With DFT (r2SCAN), we obtain for CuZnGaSe3 (copper zinc gallium selenide) in Cm (remark: without LO-TO splitting) a maximum zone-center phonon frequency (no LO-TO splitting) of 263 1/cm.
Calculations on hole transport in BeZnSi2N4 in I-4 with HSE06 + spin-orbit coupling yield a Seebeck coefficient α for a doping density of 1e+18/cm³ at 300 K of 708 uV/K, a Seebeck coefficient α for a doping density of 1e+19/cm³ at 300 K of 510 uV/K, a Seebeck coefficient α for a doping density of 1e+20/cm³ at 300 K of 317 uV/K and a Seebeck coefficient α for a doping density of 1e+21/cm³ at 300 K of 160 uV/K.
Calculations on Sr3Cu2Fe2O5Se2 in I4/mmm with DFT (r2SCAN) yield a formation enthalpy of -1.9 eV/atom.
Calculations on n-type carriers in lakargiite (ZrCaO3) with r2SCAN + spin-orbit coupling yield a max. power factor/τ (T = 300 K) of 17 ×10¹⁰ W/(m K² s), a max. power factor/τ (T = 600 K) of 46 ×10¹⁰ W/(m K² s) and a max. power factor/τ (T = 900 K) of 72 ×10¹⁰ W/(m K² s).